Calculated properties

| formula | symmetry | case | theory | remark | result | expt. |
|---|---|---|---|---|---|---|
| orthorhombic ordered Zr0.75Ti0.25O2 | Cmmm, No. 65 | - | PBEsol | - | theoretical widest gap near the Fermi level 2.614 eV; theoretical gap between filled and empty levels 2.614 eV | - |
| monoclinic ordered In0.75Ga0.25As0.875Sb0.125 | Cm, No. 8 | - | r2SCAN0 | - | theoretical widest gap near the Fermi level 0.568 eV; theoretical gap between filled and empty levels 0.568 eV | - |
| KLiZnO2 | C2/m | - | SCAN | - | theoretical widest gap near the Fermi level 2.813 eV; theoretical gap between filled and empty levels 2.813 eV | - |
| Pb4SSe3 | Pmm2 | - | DD-r2SCANH | - | theoretical widest gap near the Fermi level 0.746 eV; theoretical gap between filled and empty levels 0.746 eV | - |
| PbBi2S4 | R-3m | neutral Bi vacancy, 28-atom cell | BEEF-vdW | - | theoretical widest gap near the Fermi level 1.010 eV; theoretical gap between filled and empty levels 0.000 eV | - |
| trigonal CdZn5SSe5 | P3m1, No. 156 | - | HSE06 | - | theoretical widest gap near the Fermi level 2.287 eV; theoretical gap between filled and empty levels 2.287 eV | - |
| monoclinic ordered CuAlS0.5Se1.5 | C2, No. 5 | - | HSE06 | - | theoretical widest gap near the Fermi level 2.459 eV; theoretical gap between filled and empty levels 2.459 eV | - |
| triclinic ordered Hg0.5Zn0.5Te | P1, No. 1 | neutral tellurium-site vacancy (site 1 of 6), 24-site supercell | PBEsol | - | theoretical widest gap near the Fermi level 0.557 eV; theoretical gap between filled and empty levels 0.557 eV | - |
| trigonal MgHg3Zn2Te6 | P3m1, No. 156 | - | HSE06 | - | theoretical widest gap near the Fermi level 0.599 eV; theoretical gap between filled and empty levels 0.599 eV | - |
| trigonal ZrSn4S2Se8 | P3m1, No. 156 | - | HSEsol+SOC | - | theoretical widest gap near the Fermi level 1.069 eV; theoretical gap between filled and empty levels 1.069 eV | - |
| tetragonal ordered In0.5Ga0.25Al0.25As | I-42m, No. 121 | neutral interstitial indium, 40-site supercell | PBEsol | - | theoretical widest gap near the Fermi level 0.538 eV; theoretical gap between filled and empty levels 0.000 eV | - |
| cubic Sn6SiO8 | F-43m, No. 216 | - | PBEsol | - | theoretical widest gap near the Fermi level 1.311 eV; theoretical gap between filled and empty levels 1.311 eV | - |
| tetragonal gallium orthoniobate (GaNbO4) | I-4, No. 82 | substitutional zinc on the gallium site, 1 in every 4 substituted | DD-RSH-CAM | - | theoretical widest gap near the Fermi level 6.535 eV; theoretical gap between filled and empty levels 1.603 eV; net spin moment of the cell 1 μB; largest spin moment on one atom 0.252 μB | - |
| rhombohedral lithium metaniobate | R3c, No. 161 | - | SCAN+rVV10 | - | theoretical widest gap near the Fermi level 3.979 eV; theoretical gap between filled and empty levels 3.979 eV | band gap 4.0 eV (approximate) |
| monoclinic Ga3Al3P4As2 | Cm, No. 8 | neutral gallium antisite on the arsenic site (site 2 of 2), 36-site supercell | DD-RSH-CAM | doubtful: the moment doesn't fit the electron count, so bands are partly filled on this k-mesh | theoretical widest gap near the Fermi level 0.909 eV; theoretical gap between filled and empty levels 0.000 eV; net spin moment of the cell 0.750 μB; largest spin moment on one atom 0.152 μB | - |
| NbVCo2Ge2 | Pm | - | DD-PBE0 | - | theoretical widest gap near the Fermi level 1.026 eV; theoretical gap between filled and empty levels 1.026 eV | - |
| trigonal BaCo2P2O8 | P-3, No. 147 | - | DD-RSH-CAM | - | theoretical widest gap near the Fermi level 7.436 eV; theoretical gap between filled and empty levels 7.436 eV; largest spin moment on one atom 2.723 μB | - |
| monoclinic ordered In0.875Ga0.125Te0.5Se0.5 | Pm, No. 6 | substitutional sulfur on the selenium site (site 2 of 4), 25% S doping | optB88-vdW | - | theoretical widest gap near the Fermi level 0.213 eV; theoretical gap between filled and empty levels 0.213 eV | - |
| tetragonal ZrOTe | P4/nmm, No. 129 | substitutional iodine on the tellurium site, 1 in every 8 substituted | PBEsol | doubtful | theoretical widest gap near the Fermi level 0.610 eV | - |
| trigonal ordered AlTe0.5Se0.5 | P3m1, No. 156 | - | DD-PBE0 | - | theoretical widest gap near the Fermi level 1.695 eV; theoretical gap between filled and empty levels 1.695 eV | - |
| 8H-carborundum | P63mc, No. 186 | substitutional chlorine on the carbon site (site 3 of 4), 3.12% Cl doping | MS1 | doubtful: the cell, or its vacuum, may be too small for this result | theoretical widest gap near the Fermi level 1.655 eV | undoped SiC (8H, P63mc): band gap 2.86 eV (indirect, exciton gap) |
| monoclinic double perovskite MgLa2HfO6 | - | - | HSEsol | - | theoretical widest gap near the Fermi level 6.126 eV; theoretical gap between filled and empty levels 6.126 eV | - |
| Rb3AuBr2 | I4/mmm | - | HSE06 | - | theoretical widest gap near the Fermi level 3.485 eV; theoretical gap between filled and empty levels 3.485 eV | - |
| orthorhombic Sr2BN2F | Pnma, No. 62 | substitutional aluminum on the boron site, 12.5% Al doping | HSE06 | - | theoretical widest gap near the Fermi level 3.109 eV; theoretical gap between filled and empty levels 3.109 eV | - |